HSE06 predicts that rhombohedral Ga2Al2P3Sb (space group #160) has a computed smallest direct gap of 0.815 eV. HSE06 gives CaZrSi2O7 (space group C2) a computed smallest direct gap of 6.606 eV. DD-RSH-CAM predicts that BaYAgSSe2 (space group Cmcm) has a computed smallest direct gap of 3.088 eV. HSE06+D3(BJ) predicts that rhombohedral ScSI (space group #166) has a computed smallest direct gap of 2.851 eV. HSE06 predicts that Ba3B2Ti3O12 (space group P-62m) has a computed smallest direct gap of 4.162 eV. PBEsol predicts that rhombohedral RbRhTe2 (space group #166) (in the KRhTe2 lattice) has a computed smallest direct gap of 0.581 eV. r2SCAN predicts that orthorhombic Al2B4N3P3 (space group #21) (uniaxial strain ε = -1.5% along [100]) has a computed smallest direct gap of 0.767 eV. LDA gives rhombohedral Sr2STe (space group #160) a computed smallest direct gap of 1.986 eV.